PET-OMat-S (machine-learned potential) run on Mg4Bi2N (I4/mmm) finished: GH = 24.20 GPa, Young's modulus (Voigt–Reuss–Hill average) = 63.74 GPa, single-crystal elastic constant C11 = 84.57 GPa, single-crystal elastic constant C12 = 48.93 GPa, single-crystal elastic constant C13 = 41.07 GPa, single-crystal elastic constant C33 = 90.72 GPa
GGA-PBEsol run on MnP-type ruthenium monophosphide, at 4 GPa finished: mean density of states in a window of roughly ±0.2 eV centred on EF = 0.516 states/eV per atom
SevenNet-0 (machine-learned potential) run on SrCaRh2O6 (C2/m) finished: cell volume per atom = 12.0 Å^3/atom
HSE06 hybrid DFT run on ordered Hg₀.₈Zn₀.₂Se₀.₂Te₀.₈ (No. 160), +1% uniaxial strain along [0001], other dimensions held finished: computed electronic band gap = 0.00 eV
SCAN run on V6TeSe (P3), at 6 GPa finished: mean density of states in a window of roughly ±0.4 eV centred on EF = 0.572 states/eV per atom
r2SCAN meta-GGA run on L12 VPd₃, +4.5% uniaxial strain along [001], other dimensions held finished: mean nearest-neighbour distance = 2.741 Å, min. Pd–1NN distance = 2.741 Å, maximum first-shell Pd–neighbour separation r_max = 2.804 Å
HSE06 hybrid DFT run on Zn₅CrNi₂O₈ (No. 123) finished: computed electronic band gap = 0.00 eV
r2SCAN meta-GGA run on magnesium germanium phosphide (MgGeP₂) (No. 122) finished: onset energy of strong light absorption (abs. coeff. 10/μm) = 2.533 eV, optical reflectivity at a wavelength of 589 nm = 30.80 %, index of refraction at 589 nm = 3.495, extinction coefficient at 589 nm = 0.001, index of refraction at 193 nm = 1.748, extinction coefficient at 193 nm = 2.423
r2SCAN meta-GGA run on Ti2TaNbO8 (Pnc2), at 12 GPa finished: magnetic moment per atom = 0.16 μ_B/atom
rev-vdW-DF2 run on Nb₃VO₁₀ (No. 6) finished: me* = 1.20 m_0
r2SCAN+SOC run on CuAl2O4 (Fd-3m), -1% uniaxial strain along [001] (remark: doubtful: the cells may differ in a second way, such as a distortion that only some of them made, so their differences needn't come from the stated change) finished: mean density of states in a window of roughly ±0.4 eV centred on EF = 0.260 states/eV per atom, maximum site-projected spin moment = 0.701 μ_B
GGA-PBEsol run on Sc₅Bi₄S (No. 71) finished: computed electronic band gap = 0.00 eV
r2SCAN+rVV10 run on HfVS3Te (P3m1) finished: a-axis length = 3.571 Å, c-axis lattice parameter = 12.29 Å, ρ = 5.544 g/cm3, mean nearest-neighbour distance = 2.512 Å, min. Te–1NN distance = 2.790 Å, maximum first-shell Te–neighbour separation r_max = 2.790 Å
GGA-PBEsol run on Ba₄AsTe₃ (No. 221), on the lattice of Ba4AsSe3 finished: bulk modulus K = 58 GPa
mTASK run on TeSe₃O (No. 1) finished: computed direct gap Eg,dir = 1.951 eV
r2SCAN meta-GGA run on ordered ZrPtSe₂.₅Te₁.₅ (No. 6), +1.6% uniaxial strain along [100] finished: mean density of states in a window of roughly ±0.4 eV centred on EF = 0.226 states/eV per atom